Calculated properties

crystal  system  functional  remark  result
bare (0001) face of ruthenium  reaction Cu(hfac)2 → C10HCuF12O4* + H* (by C-H scission; Cu(hfac)2 = bis(hexafluoroacetylacetonato)copper) at a full inhibitor layer of (dimethylamino)trimethylsilane (bound by SiMe3(NMe2) → SiC5H14N* + ½ H2; 1.9 per nm²), supercell area 1.57 nm², p_gas = 10 Pa  transition-state theory on r²SCAN+rVV10  not checked against measurements; an unconfirmed saddle; the inhibitors move aside, over an unknown barrier; with estimated vibrations  log10 of the back-reaction rate constant in s⁻¹ at 250 °C 6.3; lg of the reactive collision probability at the surface at 250 °C -2.4
bare (110) face of tungsten  reaction Si2Cl6 → Si(SiCl3)Cl2* + Cl* at a full inhibitor layer of butanethiol (bound by BuSH → C4H9S* + ½ H2; 6.1 per nm²), less one molecule per cell,, supercell area 1.48 nm², p_gas = 10 Pa  transition-state theory on rev-vdW-DF2//r²SCAN+rVV10  not checked against measurements; from a constrained structure, not a true saddle; other bonds change too; the reference layer relaxed to a lower form; the top may be a constrained point on the way into the layer; with estimated vibrations  log10 of the back-reaction rate constant in s⁻¹ at 400 °C 7.4
clean TiN (100) facet  reaction C6H18NSi2* → CH3* + C5H15NSi2* at a full inhibitor layer of hexamethyldisilazane (bound by SiMe3(NHSiMe3) → Si2C6H18N* + ½ H2; 1.7 per nm²), 1.78 nm² periodic slab model  transition-state theory on rev-vdW-DF2//r²SCAN+rVV10  r2SCAN+rVV10 missed its lab check on layers' densities and losses; an unconfirmed saddle; the products may lie far above their lowest places; the saddle may be that of another motion; with estimated vibrations  log10 of the back-reaction rate constant in s⁻¹ at 250 °C 6.7
amorphous HfO2 with 6.7 OH per nm²  reaction [C4H9S]* + LaCp3 → C5H5* + [C4H9S]La(C5H5)2* (LaCp3 = tris(cyclopentadienyl)lanthanum) at a full inhibitor layer of butanethiol (bound by BuSH + OH* → C4H9S* + H2O; 3.3 per nm²), 1.19 nm² cell, gas at 10 Pa  transition-state theory on HSE06-D3(BJ)//r²SCAN+rVV10  not checked against measurements; an unconfirmed saddle; in the adsorbed product the ligand only bridges to the surface; one patch of a glass that a learned potential made; with estimated vibrations  log10 of the back-reaction rate constant in s⁻¹ at 250 °C 7.9
bare (111) face of copper  reaction HfCl4 → HfCl3* + Cl* at a full inhibitor layer of butyltrihydroxysilane (bound by Si(nBu)(OH)3 → SiC4H11O3* + ½ H2; 5.4 per nm²), supercell area 1.48 nm², p_gas = 10 Pa  transition-state theory on r²SCAN+rVV10  not checked against measurements; from a constrained structure, not a true saddle; includes a rearrangement of the surface; other bonds change too; the reference layer relaxed to a lower form; the top may be a constrained point on the way into the layer; with estimated vibrations  log10 of the back-reaction rate constant in s⁻¹ at 250 °C 4.5